Simulation summary

gas-phase dissociation SiCl3(OSiMe3)⁻ → SiCl3 + OSiMe3⁻ | ωB97M-V//ωB97X-D3(BJ) (remark: not checked against measurements) | dissociation energy D_0: 3.35 eV
RhOCl⁺ → O⁺ + RhCl in the gas phase | ωB97M-V//ωB97X-D3(BJ) (remark: not checked against measurements; a ground state's spin is unsure) | dissociation energy D_0: 7.29 eV
reaction AgCl(N₂)⁺(g) → Ag(N₂)⁺(g) + Cl(g) | ωB97M-V//ωB97X-D3(BJ) (remark: not checked against measurements) | dissociation energy D_0: 0.79 eV
the gas-phase dissociation SnMe3(SiCl3)⁻ → SnMe3 + SiCl3⁻ | ωB97M-V//ωB97X-D3(BJ) (remark: not checked against measurements) | dissociation energy D_0: 0.56 eV
the gas-phase dissociation IrFCl⁺ → IrF⁺ + Cl | ωB97M-V//ωB97X-D3(BJ) (remark: not checked against measurements) | dissociation energy D_0: 3.11 eV
gas-phase dissociation InMe2(O2CH)⁻ (rearranged) → InMe2⁻ + O2CH | ωB97M-V//ωB97X-D3(BJ) (remark: not checked against measurements) | dissociation energy D_0: 3.85 eV
the gas-phase dissociation PtCl2(CO)⁺ → PtCl2 + CO⁺ | ωB97M-V//ωB97X-D3(BJ) (remark: not checked against measurements) | dissociation energy D_0: 5.82 eV
the gas-phase dissociation GaHCl2⁻ → GaHCl + Cl⁻ | ωB97M-V//ωB97X-D3(BJ) (remark: not checked against measurements) | dissociation energy D_0: 2.01 eV
elimination of a neutral I atom from the gas-phase GeOI₂⁺ cation, with rearrangement of the resulting GeOI⁺ | ωB97M-V//ωB97X-D3(BJ) (remark: not checked against measurements) | dissociation energy D_0: 0.46 eV
the gas-phase dissociation TiF2(NMe2)2⁺ → TiF2(NMe2) + NMe2⁺ | ωB97M-V//ωB97X-D3(BJ) (remark: not checked against measurements; a ground state's spin is unsure; the ion is taken intact, though it has a lower isomer) | dissociation energy D_0: 4.13 eV
gas-phase dissociation CuCl(NMe3)⁺ → Cu(NMe3) + Cl⁺ | ωB97M-V//ωB97X-D3(BJ) (remark: not checked against measurements; the double hybrid and the other functionals disagree) | dissociation energy D_0: 9.50 eV
gas-phase elimination of the OH⁻ anion from SnCl₂(OH)⁻ to leave SnCl₂ | ωB97M-V//ωB97X-D3(BJ) (remark: not checked against measurements) | dissociation energy D_0: 3.95 eV
gas-phase dissociation Ir(C5Me5)(C2H4)⁺ → Ir(C5Me5) + C2H4⁺ | ωB97M-V//ωB97X-D3(BJ) (remark: not checked against measurements; a ground state's spin is unsure) | dissociation energy D_0: 7.05 eV
gas-phase dissociation W(iPr)Cl5⁻ → WCl5⁻ + iPr | ωB97M-V//ωB97X-D3(BJ) (remark: not checked against measurements; far from the other functionals) | dissociation energy D_0: 1.01 eV
the gas-phase dissociation i-C3F7OCH3⁺ → CH3OC(CF3)2 + F⁺, parent molecule: heptafluoroisopropyl methyl ether | ωB97M-V//ωB97X-D3(BJ) (remark: not checked against measurements) | dissociation energy D_0: 11.30 eV
AsHCl₂⁺ → Cl⁺ + AsHCl in the gas phase | ωB97M-V//ωB97X-D3(BJ) (remark: not checked against measurements) | dissociation energy D_0: 6.12 eV
gas-phase dissociation RuH2F2⁺ (rearranged) → RuH2F⁺ (rearranged) + F | ωB97M-V//ωB97X-D3(BJ) (remark: not checked against measurements) | dissociation energy D_0: 4.06 eV
gas-phase dissociation RuCp(SiH3)(CO)⁻ (rearranged) → RuCp(CO)⁻ + SiH3 | ωB97M-V//ωB97X-D3(BJ) (remark: not checked against measurements) | dissociation energy D_0: 3.67 eV
gas-phase dissociation SnH2(C2H4)⁺ → SnH2⁺ (as loosely held pieces) + C2H4 | ωB97M-V//ωB97X-D3(BJ) (remark: not checked against measurements) | dissociation energy D_0: 0.55 eV
the gas-phase dissociation Si(SiCl3)Cl2⁻ → Si(SiCl3)Cl⁻ + Cl | ωB97M-V//ωB97X-D3(BJ) (remark: not checked against measurements) | dissociation energy D_0: 4.33 eV
neutral loss of F from rearranged gaseous InH₂F⁺ yielding the fragment ion InH₂⁺ | ωB97M-V//ωB97X-D3(BJ) (remark: not checked against measurements) | dissociation energy D_0: 3.52 eV
gas-phase dissociation Zr(SiMe3)Cl3⁻ → ZrCl3⁻ + SiMe3 | ωB97M-V//ωB97X-D3(BJ) (remark: not checked against measurements; a ground state's spin is unsure) | dissociation energy D_0: 2.63 eV
gas-phase dissociation SiMeF2⁻ → SiF2⁻ + CH3 | ωB97M-V//ωB97X-D3(BJ) (remark: not checked against measurements) | dissociation energy D_0: 3.15 eV
gas-phase dissociation nBu⁻ → 1-C4H8 + H⁻, parent molecule: butyl radical | ωB97M-V//ωB97X-D3(BJ) (remark: not checked against measurements; the ion is at best metastable) | dissociation energy D_0: 0.61 eV
gas-phase dissociation MoO(NMe2)⁻ → Mo(NMe2)⁻ + O | ωB97M-V//ωB97X-D3(BJ) (remark: not checked against measurements) | dissociation energy D_0: 6.74 eV
the gas-phase dissociation W(CO)2(PH3)⁺ → W(CO)(PH3)⁺ + CO | ωB97M-V//ωB97X-D3(BJ) (remark: not checked against measurements; unsure, as CCSD(T) disagrees; a ground state's spin is unsure) | dissociation energy D_0: 1.74 eV
gas-phase dissociation Ge(allyl)2⁻ (rearranged) → Ge(allyl)⁻ + allyl | ωB97M-V//ωB97X-D3(BJ) (remark: not checked against measurements) | dissociation energy D_0: 1.87 eV
reaction AgCl(CO)⁺(g) → Ag(CO)⁺(g) + Cl(g) | ωB97M-V//ωB97X-D3(BJ) (remark: not checked against measurements) | dissociation energy D_0: 0.81 eV
gas-phase dissociation SeH(OiPr)⁺ → SeH⁺ + OiPr | ωB97M-V//ωB97X-D3(BJ) (remark: not checked against measurements; the ion is at best metastable) | dissociation energy D_0: 3.53 eV
gas-phase dissociation Rh(EtCp)⁻ → Rh + EtCp⁻ | ωB97M-V//ωB97X-D3(BJ) (remark: not checked against measurements; a ground state's spin is unsure; an atom's spin-orbit lowering may be too small) | dissociation energy D_0: 2.08 eV
reaction RhF₂(NH₂)⁺(g) → RhF₂(g) + NH₂⁺(g) | ωB97M-V//ωB97X-D3(BJ) (remark: not checked against measurements; a ground state's spin is unsure) | dissociation energy D_0: 3.09 eV
gas-phase dissociation SiCl4(PMe3)⁺ (in loosely held pieces) → SiCl3(PMe3)⁺ + Cl | ωB97M-V//ωB97X-D3(BJ) (remark: not checked against measurements) | dissociation energy D_0: 1.42 eV